RPBE ΔSCF on r2SCAN+rVV10 geometries run on pristine Ru(0001), F atom (bonded to C; F-C 1.34 Å; one of 3 alike) of intact adsorbed hexafluoroacetylacetone (enol), adsorbate coverage of 0.99 per nm² (remark: not checked against measurements) finished: core-level F 1s binding-energy shift (relative to F bonded to C in gaseous Hhfac, 1.34 Å from its heavy neighbour, after adding the adsorbate-free surface's work function) = -2.03 eV
transition-state theory on optB88-vdW//r2SCAN+rVV10 run on β-Si3N4(0001) with 6.0 OH and 6.0 NH per nm², (ethylcyclopentadienyl)(pyrrolyl)ruthenium adsorbed, 1.50 nm² cell, gas at 10 Pa (remark: not checked against measurements; the slab has a lower form) finished: log10 of the equilibrium fractional coverage by the intact molecule, ignoring reactions (250 °C) = -3.4
r²SCAN run on amorphous InGaZnO4 (a-InGaZnO4), O atom (bonded to 2 Ga and 1 Zn; 3.48 Å from the defect) at an O vacancy (charge +2; the missing O was bonded to 2 In, 1 Ga and 1 Zn; nearest metals Zn at 2.5 Å, In at 2.5 Å, Ga at 2.7 Å, In at 2.8 Å and Zn at 3.1 Å) (remark: not checked against measurements; a learned potential made the glass; without the cell's charged background, about 0.2 eV higher per unit of positive charge; with the core hole its sign may differ) finished: initial-state O 1s binding-energy shift (relative to its element's mean in the defect-free film) = 0.09 eV, initial-state O 1s binding-energy shift (relative to the same atom without the defect) = 0.02 eV
ωB97M-V//ωB97X-D3(BJ) run on gaseous Te(iPr)F, name: fluoro(isopropyl)tellurium (remark: not checked against measurements) finished: vertical ionization energy = 8.28 eV, adiabatic ionization energy = 8.20 eV, vertical electron affinity = 0.19 eV, adiabatic electron affinity = 0.99 eV, anion vertical detachment energy = 1.89 eV
r2SCAN+rVV10//rev-vdW-DF2 run on atomic O adsorbed on Ir(211) precovered with 7.7 O per nm², 1.82 nm² cell (remark: the same calculation in rev-vdW-DF2 missed its lab check on clean surfaces) finished: formation energy (against H2O(g) and H2(g)) = 1.08 eV
HISS run on wurtzite GaN [P63mc], Li on Ga's site next to interstitial H, net spin 1 μB at charge 0 and 0 μB at charge -1 (remark: such barriers missed their lab check, and real ones can be far lower) finished: classical capture barrier from the configuration-coordinate curves (electron capture at charge 0) = 1.48 eV, Marcus capture barrier (electron capture at charge 0) = 1.66 eV, Marcus capture barrier (hole capture at charge -1) = 0.01 eV
r2SCAN-D4//ωB97X-D3(BJ) run on gaseous CH2FCHF, name: 1,2-difluoroethyl radical (remark: not checked against measurements) finished: vertical ionization energy = 9.59 eV, vertical electron affinity = 0.10 eV, adiabatic electron affinity (the anion is in loosely held pieces) = 1.90 eV, anion vertical detachment energy (the anion is in loosely held pieces) = 3.92 eV
r2SCAN on r2SCAN+rVV10 geometries run on SiO2(101) (α-cristobalite, 4.9 Si–CH3 nm⁻²), Cl atom (bonded to C of the surface) of reacted Cl2 (split into CH3Cl (with CH3 from the slab, with no bond to the surface) and Cl (on Si)), adsorbate coverage of 0.61 per nm² (remark: other products may be lower) finished: Bader charge of Cl (ground state) = -0.31 e, Bader charge of Cl (with the core hole, counting its charge) = 0.27 e, adsorbate's gain of Bader electrons with the core hole (which overstates the charge transfer) = 0.43
HSE06 on r2SCAN geometries run on amorphous In-Ga oxide (In:Ga = 3:1), O atom (bonded to 1 In and 2 Ga; 3.00 Å from the defect) at an O vacancy holding two H (charge 0; as two H on metals; the missing O was bonded to 1 In and 2 Ga; nearest metals Ga at 1.9 Å, Ga at 2.0 Å, In at 2.3 Å, In at 3.2 Å and Ga at 3.2 Å) (remark: such values missed their lab check; a learned potential made the glass) finished: quadrupole coupling C_Q of ¹⁷O = 4.61 MHz
r2SCAN with spin–orbit coupling + Boltzmann transport with a constant mean free path run on Ga4LiY [P-6m2], r2SCAN-relaxed structure (remark: the same calculation in r2SCAN missed its lab check; the mean Hall coefficient's sign depends on the scattering that is assumed) finished: ordinary weak-field Hall coefficient at 295 K (negative if electron-like) (field along a) = -43.3 ×10⁻¹⁰ m³/C, ordinary weak-field Hall coefficient at 295 K (negative if electron-like) (field along c) = 8.43 ×10⁻¹⁰ m³/C, ordinary weak-field Hall coefficient at 295 K (negative if electron-like) (averaged over directions) = -26.1 ×10⁻¹⁰ m³/C
ωB97M-V//ωB97X-D3(BJ) run on the reactant complex of the gas-phase reaction Hf(CH3O)3Cp + cyclo[OSiH2OSiH2] → Hf(OSiH2OSiH2OCH3)(CH3O)2Cp, singlet; second reactant: a molecular model of a siloxane ring of two Si; surface modeled: silica (remark: not checked against measurements) finished: enthalpy at 298 K relative to the separated reactants = -57.7 kJ/mol
HSE06 ΔSCF on r2SCAN+rVV10 geometries run on clean m-HfO2(-111), S atom (bonded to 2 H, and to Hf of the surface; donating an H bond to O) of intact adsorbed H2S, adsorbate coverage of 0.76 per nm² (remark: its lab check passed, but had no case like this; at best metastable, as a reacted form is lower) finished: core-level S 2p3/2 binding energy (from the vacuum level of the adsorbate-free surface, calibrated to one measured line) = 168.90 eV